When HgIBr in Pmmn is calculated with r2SCAN+rVV10, the electron band mass is 0.24 mₑ.
When 3R-ZrCl₂ is calculated with DFT (r2SCAN), the electron band mass is 0.86 mₑ.
When AlTaO4 in I41md is calculated with DFT (r2SCAN), the electron band mass is 1.36 mₑ.
We ran r2SCAN+rVV10 on CsGeIBr₂ in Cmcm and found that its electron band mass is 0.13 mₑ.
When Mg2RuH6 in Fm-3m is calculated with DFT (r2SCAN), the electron band mass is 0.69 mₑ.
When BaSrSnO₄ in I4mm (carriers: electrons) is calculated with HSE06 with spin-orbit coupling where it matters, the electron band mass is 0.37 mₑ.
When AgSbSe₂ in Fd3̄m is calculated with DFT (r2SCAN), the electron band mass is 0.19 mₑ.
We ran DFT (r2SCAN) on Na₂Cd₃O₄ in Cm and found that its electron band mass is 0.22 mₑ.
When La3Zn2Sb3O14 in R-3m is calculated with DFT (r2SCAN), the electron band mass is 0.39 mₑ.
When InSiS in R3̄m is calculated with DFT (r2SCAN), the electron band mass is 0.24 mₑ.
We ran DFT (r2SCAN) on Tl₂Ga₂Sb₂O₇ in P3̄m1 and found that its electron band mass is 0.61 mₑ.
When Ga₂GeTe in Pmc2₁ is calculated with r2SCAN+rVV10, the electron band mass is 0.27 mₑ.
Experimentally, AgI (phase not stated) has an electron mass of 0.53 m_e (weighted average over directions). When tetragonal AgI in P4/nmm is calculated with r2SCAN+D4, the electron band mass is 0.26 mₑ.
When Tl₂CuNbSe₄ in C2 is calculated with DFT (r2SCAN), the electron band mass is 0.99 mₑ.
We ran DFT (r2SCAN) on SrCd₂O₃ in P3̄m1 and found that its electron band mass is 0.26 mₑ.
We ran r2SCAN+rVV10 on ReAlSi in Imm2 and found that its electron band mass is 0.56 mₑ.
We ran r2SCAN+rVV10 on BiSBr in P4/nmm and found that its electron band mass is 0.20 mₑ.
When HfZrSe₂S₄ in Pm is calculated with r2SCAN+rVV10, the electron band mass is 0.28 mₑ.
When WS₄ in C2 is calculated with r2SCAN+D4, the electron band mass is 0.46 mₑ.
When CsRbPb₂Br₆ in I4̄2m is calculated with r2SCAN+rVV10, the electron band mass is 0.26 mₑ.
When KAu₃S₂ in P3̄m1 is calculated with r2SCAN+rVV10, the electron band mass is 0.43 mₑ.
We ran DFT (r2SCAN) on LuSc(BO₃)₂ in P2₁/c and found that its electron band mass is 2.57 mₑ.
We ran r2SCAN+rVV10 on CaIn₂Te₄ in Cccm and found that its electron band mass is 0.31 mₑ.
We ran r2SCAN+rVV10 on NaBiS2 in Cccm and found that its electron band mass is 0.25 mₑ.